Task: estimate the one-shot HSE06 on r²SCAN+rVV10 orbitals and geometries result for an unsupported 8-cation-layer HfO$_{2}$ (011) slab cleaved from the monoclinic P21/c phase (replacement of 3 O by 2 N at an areal density of 1 per 37 Å² on each face) (remark: not checked against measurements; the k-mesh can miss a band edge).
Answer: electron affinity (from the bulk band edge, mean of both faces) 0.94 eV

Task: estimate the one-shot HSE06 on r²SCAN+rVV10 orbitals and geometries result for a free-standing (211) film of 5 cation layers cut from antipolar orthorhombic (Pbca) ZrO2 (indexed on a 10.1 × 5.3 × 5.1 Å cell, with 4 H2O taken up on each face per 91 Å² cell) (remark: not checked against measurements; sensitive to the arrangement of H; the k-mesh can miss a band edge).
Answer: electron affinity (from the bulk band edge, mean of both faces) 1.62 eV

Task: estimate the r²SCAN+rVV10 result for a free-standing Hf$_{0.5}$Zr$_{0.5}$O$_{2}$ slab (parent phase: polar orthorhombic Pca21, orientation: (111), cation layers: 5) (polarization along the c axis, alternating Hf/Zr layers, coverage of 3 NH$_{3}$ per 45 Å² on each surface) (remark: not checked against measurements; sensitive to the arrangement of H; the k-mesh can miss a band edge).
Answer: electron affinity (from the bulk band edge, polarization's positive face) -0.61 eV and electron affinity (from the bulk band edge, polarization's negative face) 0.72 eV

Q: What does r²SCAN+rVV10 give for a freestanding TiO$_{2}$ thin film with (100) surfaces and 5 cation layers derived from the orthorhombic α-PbO$_{2}$-type structure (Pbcn) (indices based on a 4.5 × 5.5 × 4.9 Å unit cell, bare surfaces) (remark: not checked against measurements; the k-mesh can miss a band edge)?
A: The electron affinity (from the bulk band edge, mean of both faces) is 5.14 eV.